DFT results

Crystal & Space group & Method & Energy of formation [eV/atom] \\
\hline
Cu3Sn2Pb & R32 & r2SCAN & 0.06 \\
Zr-Ta-Nb compound ZrTa$_{2}$Nb$_{3}$ & P4/mmm & r2SCAN & 0.05 \\
Mg2HfZrRh4 & P4/mmm & r2SCAN & -0.88 \\
Si$_{2}$GeP$_{4}$ & Imma & HSE06 & 0.13 \\
La-Ru-Au compound La$_{4}$RuAu & Cmmm & PBEsol & -0.24 \\
ScHfCuZn & P4mm & AM05 & -0.21 \\
ordered AgGa$_{0.5}$Al$_{0.5}$O$_{2}$ & P-6m2 & PBEsol & -1.65 \\
tantalum arsenide Ta$_{3}$As & Pm-3n & HSE06 & -0.29 \\
rhombohedral LaScN2 & #160 & PBEsol & -1.54 \\
HfTiIr2Zn2Ga2 & P-4m2 & PBEsol & -0.52 \\
Pt5Au4 & I4/mmm & PBEsol & 0.06 \\
lithium silver sulfide LiAgS & F-43m & r2SCAN & -0.80 \\